Within RPBE//rev-vdW-DF2, the reaction MoO2Cl2* → MoOCl2* + O* on Mo(110) precovered with 10.7 O per nm² (1.12 nm² cell) (remark: the layer rearranges into a higher form than its reference, and a lower one may exist; an adsorbed state may be short-lived; it may split as it lands; the layer has a lower arrangement that the search missed; the barrier may be far too high, as the path may not begin at the reactant's lowest pose) is found to have an E_a from the adsorbed reactant of 0.50 eV.
Within r2SCAN+rVV10//rev-vdW-DF2, the loss of one H atom from adsorbed CH3CC to the Ru(0001) surface, leaving CH2CC* and H* (remark: the same calculation in rev-vdW-DF2 missed its lab check) is found to have an E_a from the adsorbed reactant of 0.72 eV.